Computed values

In₂SnTeO₈ [Cmmm, no. 65] by r2SCAN+D3(BJ) → atomic volume 12.3 A^3/atom
RhCo3N [Pm-3m], neutral Co-on-Rh antisite, 40-atom cell by r2SCAN → average displacement of first-nearest-neighbor atoms away from the defect site -0.059 Å, maximum host-atom displacement 0.059 Å
Sc8Hf2Zr [P-1] by PET-OMat-S (machine-learned potential) → bulk modulus B0 59 GPa
Ga₃P₂As [Cc, no. 9], (010) face, 5.8 Å thick film by HSE06 → calculated minimum direct band gap 1.336 eV
TiSe5 [Cmcm], Bi substituting for Se (3-fold site), 3.33% Bi by HSE06+D3(BJ) → calculated highest occupied to lowest unoccupied eigenvalue gap 0.000 eV
Ca₂GaBi₄ [I4/mmm, no. 139], neutral Ca_Bi, 28-atom host supercell by r2SCAN → average displacement of first-nearest-neighbor atoms away from the defect site 0.083 Å, maximum host-atom displacement 0.346 Å
HgZn₃STe₃ [Amm2, no. 38] by HSE06 → calculated band gap Eg 0.97 eV
barium zirconate (BaZrO₃) [I4/mcm, no. 140], Pb_Zr, 1 in every 8 substituted by r2SCAN → cell length a 5.953 Å, lattice parameter c 8.437 Å, ⟨dNN⟩ (dopant site, 6-fold coordination) 2.153 Å, ΔV/V (per-atom volumes) 0.542 %
Ga₄Al₃As₄Sb₃ [P1, no. 1], Ge_As (site 3 of 4), 1 in every 8 substituted by r2SCAN → cell length a 4.113 Å, b-axis length 9.366 Å, lattice parameter c 10.23 Å, ⟨dNN⟩ (dopant site, 4-fold coordination) 2.446 Å, ΔV/V (per-atom volumes) 0.087 %
MgPt₃Ga₃ [R-3, no. 148], (0001) face, 11.5 Å thick film by HSE06 → workfunction 3.77 eV
HgSn₃SbAs [P2₁/m, no. 11] by r2SCAN → atomic volume 26.9 A^3/atom
RuIrCu [P4/nmm], (101) surface, 10.4 Å film by r2SCAN+D3(BJ)-ATM → calculated band gap Eg 0.00 eV